Simulation summary

MnFe₈Pd₃ (Pmmm); SevenNet-0 (machine-learned potential) (remark: without LO-TO splitting); top zone-centre optical mode 264 cm^-1